Calculated properties

Ag3PS4 (space group P-43n); r²SCAN; mean Bader atomic volume of silver: 21.0 Å³; mean Bader atomic volume of phosphorus: 10.5 Å³; mean Bader atomic volume of sulfur: 23.2 Å³
hexagonal Ba₂RhGa₃ (space group P6₃/mmc); r²SCAN; mean Bader atomic volume of barium: 26.7 Å³; mean Bader atomic volume of rhodium: 24.1 Å³; mean Bader atomic volume of gallium: 23.2 Å³
monoclinic KSO₂Cl (space group P2₁); r²SCAN; mean Bader atomic volume of potassium: 21.5 Å³; mean Bader atomic volume of sulfur: 14.1 Å³; mean Bader atomic volume of chlorine: 35.8 Å³; mean Bader atomic volume of oxygen: 19.5 Å³
monoclinic CoRhSe₄ (space group P2/m); r2SCAN+rVV10; mean Bader atomic volume of cobalt: 10.2 Å³; mean Bader atomic volume of rhodium: 15.2 Å³; mean Bader atomic volume of selenium: 21.4 Å³
rhombohedral ordered BaZr₀.₅Ti₀.₅S₃ (space group R3̄m); r²SCAN; mean Bader atomic volume of barium: 27.4 Å³; mean Bader atomic volume of zirconium: 11.9 Å³; mean Bader atomic volume of titanium: 8.6 Å³; mean Bader atomic volume of sulfur: 28.1 Å³
monoclinic Cu₂Au₃Zn₂ (space group C2/m); r²SCAN; mean Bader atomic volume of copper: 11.9 Å³; mean Bader atomic volume of gold: 19.7 Å³; mean Bader atomic volume of zinc: 12.2 Å³
monoclinic RbK₂UTe₄ (space group P2/m); r2SCAN+rVV10; mean Bader atomic volume of rubidium: 28.1 Å³; mean Bader atomic volume of potassium: 24.1 Å³; mean Bader atomic volume of uranium: 22.8 Å³; mean Bader atomic volume of tellurium: 54.3 Å³
C17H15NO2 (space group P-1); r2SCAN+rVV10; mean Bader atomic volume of carbon: 10.2 Å³; mean Bader atomic volume of hydrogen: 6.3 Å³; mean Bader atomic volume of oxygen: 15.7 Å³; mean Bader atomic volume of nitrogen: 10.9 Å³
trigonal V₁₀Si₆B (space group P3̄1m); r²SCAN; mean Bader atomic volume of vanadium: 10.1 Å³; mean Bader atomic volume of silicon: 16.5 Å³; mean Bader atomic volume of boron: 11.4 Å³
tetragonal KTl(CN)₄ (space group I4₁/a); r²SCAN; mean Bader atomic volume of potassium: 22.4 Å³; mean Bader atomic volume of thallium: 20.3 Å³; mean Bader atomic volume of carbon: 13.3 Å³; mean Bader atomic volume of nitrogen: 22.7 Å³
tetragonal MgVPd₆ (space group P4/mmm); r²SCAN; mean Bader atomic volume of magnesium: 5.4 Å³; mean Bader atomic volume of vanadium: 9.9 Å³; mean Bader atomic volume of palladium: 17.2 Å³
tetragonal VCuZn₂ (space group P4/mmm); r²SCAN; mean Bader atomic volume of vanadium: 12.4 Å³; mean Bader atomic volume of copper: 12.6 Å³; mean Bader atomic volume of zinc: 13.9 Å³
hexagonal HfFeGe (space group P6̄2m); r²SCAN; mean Bader atomic volume of hafnium: 13.8 Å³; mean Bader atomic volume of iron: 14.0 Å³; mean Bader atomic volume of germanium: 18.9 Å³
monoclinic Cu₂F₅ (space group C2/c); r²SCAN; mean Bader atomic volume of copper: 7.8 Å³; mean Bader atomic volume of fluorine: 12.4 Å³
monoclinic Ca₄CuAg (space group C2/c); r²SCAN; mean Bader atomic volume of calcium: 20.4 Å³; mean Bader atomic volume of copper: 44.6 Å³; mean Bader atomic volume of silver: 57.7 Å³
monoclinic Sc₃PdGa₃ (space group C2/m); r²SCAN; mean Bader atomic volume of scandium: 12.4 Å³; mean Bader atomic volume of palladium: 23.7 Å³; mean Bader atomic volume of gallium: 24.1 Å³
LaMgPt (space group P21/m); r²SCAN; mean Bader atomic volume of lanthanum: 23.3 Å³; mean Bader atomic volume of magnesium: 7.7 Å³; mean Bader atomic volume of platinum: 39.2 Å³
orthorhombic Ba₂GaGe₃ (space group Fmmm); r²SCAN; mean Bader atomic volume of barium: 28.8 Å³; mean Bader atomic volume of gallium: 24.2 Å³; mean Bader atomic volume of germanium: 28.6 Å³
monoclinic RaTeO₃ (space group P2₁/m); r²SCAN; mean Bader atomic volume of radium: 28.5 Å³; mean Bader atomic volume of tellurium: 19.2 Å³; mean Bader atomic volume of oxygen: 17.5 Å³
orthorhombic MoFe₃Pt₄ (space group Pmma); r²SCAN; mean Bader atomic volume of molybdenum: 12.8 Å³; mean Bader atomic volume of iron: 10.2 Å³; mean Bader atomic volume of platinum: 17.7 Å³
hexagonal La₃MnAl₃Ge₂ (space group P6̄2m); r²SCAN; mean Bader atomic volume of lanthanum: 22.9 Å³; mean Bader atomic volume of manganese: 20.7 Å³; mean Bader atomic volume of aluminum: 19.2 Å³; mean Bader atomic volume of germanium: 29.1 Å³
tetragonal MgNi₂Ge₂ (space group I4/mmm); r²SCAN; mean Bader atomic volume of magnesium: 6.5 Å³; mean Bader atomic volume of nickel: 14.4 Å³; mean Bader atomic volume of germanium: 20.1 Å³
NbAuZn2 (space group P4/mmm); r²SCAN; mean Bader atomic volume of niobium: 16.6 Å³; mean Bader atomic volume of gold: 19.2 Å³; mean Bader atomic volume of zinc: 13.6 Å³
C9H16N2O3 (space group P-1); r2SCAN+rVV10; mean Bader atomic volume of carbon: 8.5 Å³; mean Bader atomic volume of hydrogen: 5.6 Å³; mean Bader atomic volume of oxygen: 16.7 Å³; mean Bader atomic volume of nitrogen: 10.9 Å³
monoclinic K₂NaPbF₈ (space group P2/m); r²SCAN; mean Bader atomic volume of potassium: 18.6 Å³; mean Bader atomic volume of sodium: 8.9 Å³; mean Bader atomic volume of lead: 13.1 Å³; mean Bader atomic volume of fluorine: 15.9 Å³
monoclinic SrCa₈Ir₂ (space group C2/m); r²SCAN; mean Bader atomic volume of strontium: 40.6 Å³; mean Bader atomic volume of calcium: 26.5 Å³; mean Bader atomic volume of iridium: 58.8 Å³
MgAuZn (space group P63/mmc); r²SCAN; mean Bader atomic volume of magnesium: 6.0 Å³; mean Bader atomic volume of gold: 29.1 Å³; mean Bader atomic volume of zinc: 15.8 Å³
monoclinic NaTl₅I₆ (space group C2/m); r2SCAN+rVV10; mean Bader atomic volume of sodium: 10.7 Å³; mean Bader atomic volume of thallium: 33.6 Å³; mean Bader atomic volume of iodine: 51.1 Å³
Mg3Ga2Al2 (space group Immm); r²SCAN; mean Bader atomic volume of magnesium: 7.1 Å³; mean Bader atomic volume of gallium: 32.5 Å³; mean Bader atomic volume of aluminum: 22.0 Å³
tetragonal NbCuGeSi (space group P4/nmm); r²SCAN; mean Bader atomic volume of niobium: 14.2 Å³; mean Bader atomic volume of copper: 12.1 Å³; mean Bader atomic volume of germanium: 16.5 Å³; mean Bader atomic volume of silicon: 15.5 Å³
Ba2Ag8S7 (space group Pmn21); r²SCAN; mean Bader atomic volume of silver: 19.6 Å³; mean Bader atomic volume of barium: 25.9 Å³; mean Bader atomic volume of sulfur: 24.6 Å³
hexagonal LiCdBO₃; r²SCAN; mean Bader atomic volume of lithium: 3.0 Å³; mean Bader atomic volume of cadmium: 15.3 Å³; mean Bader atomic volume of boron: 1.6 Å³; mean Bader atomic volume of oxygen: 15.0 Å³